First-principles data

With r2SCAN on PBEsol geometries, we obtain for chlorine atoms randomly occupying molybdenum lattice sites in Mo (Im-3m, No. 229) (defect-to-lattice-site ratio 3.0:100) an approximate relative contribution of molybdenum to the PDOS at E_F of 99 % and an approximate relative contribution of chlorine to the PDOS at E_F of 1 %.